Simulation summary

Q: What does r²SCAN give for Si3Ge (P-4m2) with As on 3.12% of the Ge sites (3.8×10²⁰ cm⁻³) (ordered alloy, periodic array of neutral dopants, at the undoped r2SCAN lattice, no spin-orbit coupling) (remark: not checked against measurements; the sampled k-points may miss some valleys)?
A: The EF − E_CBM is 0.308 eV.

Task: estimate the TASK on r2SCAN geometries result for ZnO (hexagonal, P63mc) with 6.25% Mo occupancy on the Zn site (2.6×10²¹ cm⁻³) (neutral dopants in a periodic supercell, undoped r2SCAN lattice parameters, without SOC) (remark: not checked against measurements; the band is ill-defined, so it's taken as rigid; dopant states pin the Fermi level, so the carrier count is an estimate).
Answer: EF − E_CBM 1.441 eV

Task: estimate the r²SCAN result for a 3C-SiC crystal (F-43m) with 3.0×10²¹ tellurium atoms per cubic centimeter incorporated on 6.25% of its silicon sites (neutral dopants in a periodic supercell, undoped r2SCAN lattice parameters, without SOC) (remark: not checked against measurements).
Answer: penetration of the Fermi level into the rigid conduction band of the undoped host filled with as many electrons 1.404 eV and N(EF) of the undoped host with rigid bands filled to the same electron concentration 8.1e+21 per eV per cm³

Q: What does r²SCAN give for Hf-substituted ZnO (P63mc, Zn-site dopant fraction 2.08%, dopant density 8.8×10²⁰ cm⁻³) (neutral dopants in a periodic supercell, undoped r2SCAN lattice parameters, without SOC) (remark: not checked against measurements)?
A: The penetration of the Fermi level into the rigid conduction band of the undoped host filled with as many electrons is 1.471 eV and the N(EF) of the undoped host with rigid bands filled to the same electron concentration is 2.6e+21 per eV per cm³.

Task: estimate the r²SCAN result for C2/m β-Ga2O3 with 8.33% Hf-for-Ga substitution (3.2×10²¹ dopants per cm³) (periodic neutral impurity centers, 6 O in the first coordination shell, pristine r2SCAN lattice vectors, non-SOC calculation) (remark: not checked against measurements).
Answer: Fermi energy measured from the bottom of the conduction band in the dopant-free host with as many added electrons and a uniform neutralizing background 1.909 eV

Task: estimate the HSE06 on r2SCAN geometries result for GaAs (F-43m) with Ge on 3.12% of the Ga sites (6.9×10²⁰ cm⁻³) (periodic array of neutral dopants, at the undoped r2SCAN lattice, no spin-orbit coupling) (remark: not checked against measurements).
Answer: penetration of the Fermi level into the rigid conduction band of the undoped host filled with as many electrons 0.740 eV and N(EF) of the undoped host with rigid bands filled to the same electron concentration 4.4e+21 per eV per cm³

Task: estimate the TASK on r2SCAN geometries result for R3m InGaZnO4 with 11.1% of the Zn atoms replaced by Sb (1.4×10²¹ cm⁻³) (crystalline, Ga and Zn in distinct layers, ordered neutral dopants, lattice constants fixed at pristine r2SCAN values, SOC neglected) (remark: not checked against measurements).
Answer: penetration of the Fermi level into the rigid conduction band of the undoped host filled with as many electrons 1.249 eV and N(EF) of the undoped host with rigid bands filled to the same electron concentration 2.1e+21 per eV per cm³

Q: What does LAK on r2SCAN geometries give for Si3Ge (P-4m2) at a substitutional Te doping level of 1.5×10²¹/cm³ (12.5% of Ge positions) (non-SOC calculation, ordered alloy host at its undoped r2SCAN lattice constants, periodic neutral impurity array) (remark: not checked against measurements)?
A: The penetration of the Fermi level into the rigid conduction band of the undoped host filled with as many electrons is 0.673 eV and the N(EF) of the undoped host with rigid bands filled to the same electron concentration is 9.9e+21 per eV per cm³.

Task: estimate the r²SCAN result for 4H-SiC (P63mc) with P on 0.781% of the C sites (3.8×10²⁰ cm⁻³) (periodic array of neutral dopants, site beside 4 Si (quasi-cubic), at the undoped r2SCAN lattice, site symmetry 3m, no spin-orbit coupling) (remark: not checked against measurements; another form is close in energy, and other methods may prefer it).
Answer: EF − E_CBM 0.198 eV

Q: What does r²SCAN give for In-substituted ZnO (P63mc, Zn-site dopant fraction 1.39%, dopant density 5.9×10²⁰ cm⁻³) (neutral dopants in a periodic supercell, undoped r2SCAN lattice parameters, without SOC) (remark: not checked against measurements)?
A: The EF − E_CBM is 0.855 eV.

Q: What does TASK on r2SCAN geometries give for R3m InGaZnO4 with Sn substituted for 6.25% of the Ga atoms (7.7×10²⁰ cm⁻³) (crystalline, Ga and Zn in distinct layers, ordered neutral dopants, lattice constants fixed at pristine r2SCAN values, SOC neglected) (remark: not checked against measurements)?
A: The Fermi energy measured from the bottom of the conduction band in the dopant-free host with as many added electrons and a uniform neutralizing background is 0.925 eV.

Task: estimate the HSE06 on r2SCAN geometries result for InAs (space group F-43m) doped with 5.6×10²⁰ cm⁻³ Si occupying 3.12% of the In sublattice (neutral dopants in a periodic supercell, lattice constants fixed at the undoped r2SCAN+rVV10 values, without SOC) (remark: not checked against measurements; the sampled k-points may miss some valleys).
Answer: Fermi energy measured from the bottom of the conduction band in the dopant-free host with as many added electrons and a uniform neutralizing background 1.378 eV

Q: What does TASK on r2SCAN geometries give for ZnO (P63mc) with Ta on 2.08% of the Zn sites (8.8×10²⁰ cm⁻³) (periodic array of neutral dopants, at the undoped r2SCAN lattice, site symmetry 3m, no spin-orbit coupling) (remark: not checked against measurements)?
A: The penetration of the Fermi level into the rigid conduction band of the undoped host filled with as many electrons is 0.979 eV and the N(EF) of the undoped host with rigid bands filled to the same electron concentration is 1.7e+21 per eV per cm³.

Task: estimate the r²SCAN result for 7.6×10²⁰ cm⁻³ Sb-doped SiC (polytype 3C, F-43m, Si-site dopant fraction 1.56%) (neutral dopants in a periodic supercell, undoped r2SCAN lattice parameters, without SOC) (remark: not checked against measurements).
Answer: penetration of the Fermi level into the rigid conduction band of the undoped host filled with as many electrons 0.421 eV and N(EF) of the undoped host with rigid bands filled to the same electron concentration 2.9e+21 per eV per cm³

Task: estimate the r²SCAN result for 3C-SiC (F-43m) with Bi on 3.12% of the C sites (1.5×10²¹ cm⁻³) (periodic array of neutral dopants, at the undoped r2SCAN lattice, no spin-orbit coupling) (remark: not checked against measurements).
Answer: penetration of the Fermi level into the rigid conduction band of the undoped host filled with as many electrons 0.643 eV and N(EF) of the undoped host with rigid bands filled to the same electron concentration 4e+21 per eV per cm³

Task: estimate the LAK on r2SCAN geometries result for β-Ga2O3 (C2/m) with Zr on 4.17% of the Ga sites (1.6×10²¹ cm⁻³) (periodic array of neutral dopants, site beside 6 O, at the undoped r2SCAN lattice, site symmetry m, no spin-orbit coupling) (remark: not checked against measurements).
Answer: penetration of the Fermi level into the rigid conduction band of the undoped host filled with as many electrons 1.339 eV and N(EF) of the undoped host with rigid bands filled to the same electron concentration 2.3e+21 per eV per cm³

Task: estimate the r²SCAN result for R3m InGaZnO4 with 25% of the Ga atoms replaced by Hf (3.1×10²¹ cm⁻³) (crystalline, Ga and Zn in distinct layers, ordered neutral dopants, lattice constants fixed at pristine r2SCAN values, SOC neglected) (remark: not checked against measurements).
Answer: Fermi energy measured from the bottom of the conduction band in the dopant-free host with as many added electrons and a uniform neutralizing background 1.997 eV

Task: estimate the TASK on r2SCAN geometries result for P42/mnm SnO2 with [As_Sn] = 1.7×10²¹ cm⁻³ (6.25% of Sn sites) (neutral dopants in a periodic supercell, undoped r2SCAN lattice parameters, without SOC) (remark: not checked against measurements).
Answer: penetration of the Fermi level into the rigid conduction band of the undoped host filled with as many electrons 1.494 eV and N(EF) of the undoped host with rigid bands filled to the same electron concentration 2.3e+21 per eV per cm³

Q: What does HSE06 on r2SCAN+rVV10 geometries give for 2H-MoS2:Re (P63/mmc, 12.5% Mo-site substitution, [Re] = 2.3×10²¹ cm⁻³) (ordered uncharged dopants in a bulk layered crystal, r2SCAN+rVV10-optimized lattice of the undoped material, spin-orbit effects ignored) (remark: not checked against measurements)?
A: The penetration of the Fermi level into the rigid conduction band of the undoped host filled with as many electrons is 0.186 eV and the N(EF) of the undoped host with rigid bands filled to the same electron concentration is 1.8e+22 per eV per cm³.

Task: estimate the LAK on r2SCAN geometries result for Ge (Fd-3m) with Bi on 1.56% of the Ge sites (6.8×10²⁰ cm⁻³) (periodic array of neutral dopants, at the undoped r2SCAN lattice, no spin-orbit coupling, conduction band edge taken at L) (remark: not checked against measurements; the sampled k-points may miss some valleys).
Answer: Fermi energy measured from the bottom of the conduction band in the dopant-free host with as many added electrons and a uniform neutralizing background 0.374 eV

Task: estimate the LAK on r2SCAN geometries result for monoclinic Ga2O3 (β phase, C2/m) with a substitutional Hf density of 9.5×10²⁰/cm³ (2.5% of the Ga lattice sites) (periodic neutral impurity centers, 6 O in the first coordination shell, pristine r2SCAN lattice vectors, non-SOC calculation) (remark: not checked against measurements).
Answer: penetration of the Fermi level into the rigid conduction band of the undoped host filled with as many electrons 1.024 eV and N(EF) of the undoped host with rigid bands filled to the same electron concentration 1.7e+21 per eV per cm³

Q: What does TASK on r2SCAN geometries give for GaAs (space group F-43m) doped with 3.4×10²⁰ cm⁻³ Te occupying 1.56% of the As sublattice (neutral dopants in a periodic supercell, undoped r2SCAN lattice parameters, without SOC) (remark: not checked against measurements; the sampled k-points may miss some valleys)?
A: The EF − E_CBM is 0.526 eV.

Q: What does HSE06 on r2SCAN geometries give for Si (Fd-3m) with Te on 1.56% of the Si sites (7.7×10²⁰ cm⁻³) (periodic array of neutral dopants, at the undoped r2SCAN lattice, no spin-orbit coupling) (remark: not checked against measurements)?
A: The penetration of the Fermi level into the rigid conduction band of the undoped host filled with as many electrons is 0.358 eV and the N(EF) of the undoped host with rigid bands filled to the same electron concentration is 7.6e+21 per eV per cm³.

Q: What does LAK on r2SCAN geometries give for a 3C-SiC crystal (F-43m) with 1.8×10²¹ tellurium atoms per cubic centimeter incorporated on 3.7% of its silicon sites (neutral impurities periodically arranged on sites of -43m symmetry, undoped crystal's r2SCAN cell dimensions, no spin-orbit interaction) (remark: not checked against measurements; another form is close in energy, and other methods may prefer it)?
A: The Fermi energy measured from the bottom of the conduction band in the dopant-free host with as many added electrons and a uniform neutralizing background is 1.052 eV.